Computed values

Compound	Space group	System	Functional	Remark	Result	experiment
rhombohedral InN4Y3	#166	point defect Cd(Y) (site 1 of 2), site fraction 1/12	r2SCAN	-	net spin magnetization integrated over the cell 0.996 μB; highest spin magnetic moment among all atomic sites 0.103 μB	-
trigonal AlAs2In2Sb	#156	-	PBEsol	-	modulus of rigidity (Hill average) 25.77 GPa; modulus of elasticity (Hill average) 66.83 GPa; elastic tensor component C11 91.22 GPa; elastic tensor component C12 38.69 GPa; elastic tensor component C13 31.89 GPa; elastic tensor component C33 106.0 GPa	-
(100) monoclinic GaInS3 surface	#12	slab thickness = 8.0 Å	HSE06	-	ionization potential 7.51 eV	-
RhNiAl2	P4/mmm	(110) surface, 6.3 Å film	PBEsol	doubtful: it includes the strain energy of another functional's geometry	surface formation energy 1.90 J/m²	-
anhydrite (CaO4S)	-	point defect Y(Ca), 16.7% Y-doped	r2SCAN	-	net spin magnetization integrated over the cell 0.926 μB; highest spin magnetic moment among all atomic sites 0.634 μB	-
orthorhombic MoTe4W	#31	free-standing 2D crystal, 2L	PBE+D3(BJ)	-	average nearest-neighbor distance 2.740 Å; vertical height h between the lowest and highest atoms 11.00 Å; mean interlayer d-spacing 6.840 Å	-
tetragonal CoGa5Y	#123	point defect Fe(Co), site fraction 1/4	PBE	-	a-axis length 4.228 Å; lattice constant c 6.854 Å; average of the 8 shortest interatomic distances from the doping site 2.471 Å; relative variation of the volume per atom 0.112 %	-
rhombohedral CMoW	#160	-	optB88-vdW	-	density of states within about 0.2 eV of the Fermi energy 0.508 states/eV per atom; average v_F 5.618 10⁵ m/s	-
NbVO5	Cm	(010) surface, 5.5 Å film	HSE03	-	ionization potential 7.44 eV	-
trigonal CHfN2Ti2	#164	point defect Mo(Ti), site fraction 1/8	WC	doubtful: it includes the strain energy of another functional's geometry	substitutional energy 2.23 eV	-
LiMgAs	P4/nmm	(100) surface, 7.9 Å film	PBEsol	-	average nearest-neighbor distance 2.521 Å; separation of the film's two opposite outermost atomic planes 6.315 Å; minimum atomic pair distance r_min 2.447 Å	-
monoclinic Ge5Si	#4	neutral point defect V(Ge) (site 2 of 4), supercell of 24 atoms, under germanium-rich conditions	revPBE	doubtful	energy of formation 2.46 eV	-
monoclinic CHf3N2	#10	point defect H(N) (site 1 of 3), site fraction 1/8	rSCAN	doubtful: it includes the strain energy of another functional's geometry	substitutional energy 3.19 eV	-
hexagonal NiSe	P63/mmc	(10-10) surface, 9.5 Å film	r2SCAN	-	work function φ 5.19 eV	-
NTa	-	film with its surfaces parallel to the (10-10) planes, t ≈ 7 Å, outermost Ta atoms replaced with Ru	LDA	-	average nearest-neighbor distance 2.020 Å; vertical height h between the lowest and highest atoms 5.398 Å; distance from a substituted site to the nearest host atom in the film 1.993 Å	-
hexagonal ZnZr3	#194	-	PBEsol	-	average volume per atom 19.9 Å^3/atom	-
TaNbP2	Pmm2	(010) surface, 14.9 Å film	SevenNet-0 (machine-learned potential)	-	surface formation energy 2.05 J/m²	-
LaYO3	P-3m1	N substituting for O (next to 4 Y), 16.7% N	LDA	-	net spin magnetization integrated over the cell 1 μB; highest spin magnetic moment among all atomic sites 0.560 μB	-
MgP2S6Sn	-	point defect Hg(P) in a sheet, site fraction 1/6	r2SCAN	doubtful	substitutional energy 2.62 eV	-
SnGe	P3m1	(11-20) surface, 6.5 Å film, hydrogen-capped	PBEsol	-	nucleus-to-nucleus film thickness excluding hydrogen atoms 4.630 Å; closest contact distance among atoms other than hydrogen 2.452 Å	-
ZrWCB	R3m	neutral W-on-Zr antisite, 28-atom cell, from the pure elements	PET-OMat-S (machine-learned potential)	-	energy of formation 2.00 eV	-
monoclinic HNaO	-	neutral point defect H(i), 24-atom supercell, elemental reference states	PBE	-	energy of formation 2.34 eV	-
(11-20) trigonal MgTe3Zn2 surface	#156	slab thickness = 4.4 Å	PBE	-	electron affinity (EA) 2.79 eV	-
(11-20) EuGe2-type CaSi2 surface	-	slab thickness = 9.7 Å	PBE	-	work function φ 3.95 eV	-
trigonal Ge3Ni4Pt3Si	#156	point defect Sb(Ge) (next to 3 Ni and 3 Pt), 11.1% Sb-doped	r2SCAN	-	density of states within about 0.4 eV of the Fermi energy 0.348 states/eV per atom	-
SnMgO2	P21/m	(010) surface, 7.0 Å film	PBEsol	-	surface formation energy 0.79 J/m²	-
triclinic CsKO2Tl2	#2	neutral point defect Cs(i), 36-atom supercell, elemental reference states	r2SCAN+SOC	doubtful: it includes the strain energy of another functional's geometry	energy of formation 1.53 eV	-
monoclinic CrF2	#14	biaxially strained by -1.2% in the (100) plane	PBE0	-	computed widest band gap in the vicinity of the Fermi level 4.429 eV; computed HOMO-LUMO gap 4.429 eV; highest spin magnetic moment among all atomic sites 3.098 μB	unstrained CrF2 (distorted rutile, P21/c): ordered moment 4 μB (for Cr)
tetragonal O6Pb2SnTi	#99	neutral point defect V(Pb), 40-atom supercell, elemental reference states	LDA	doubtful: it includes the strain energy of another functional's geometry	energy of formation 4.61 eV	-
monoclinic Ni2PtSiTi2	#11	-	PET-OMat-S (machine-learned potential)	-	modulus of rigidity (Hill average) 46.97 GPa; modulus of elasticity (Hill average) 129.0 GPa; Γ-point frequency of the computational cell's topmost phonon branch 408.4 cm^-1; isotropic Poisson ratio (VRH) 0.374; longitudinal sound speed in the polycrystalline material 5.201 km/s; aggregate shear-wave velocity V_S 2.336 km/s	-
In3Ga2As4Sb	Imm2	(100) surface, 8.5 Å film	PBE	-	surface formation energy 0.45 J/m²	-
trigonal S3SeSnTi	#156	point defect Br(Se), site fraction 1/4	LDA	-	substitutional energy -0.91 eV	-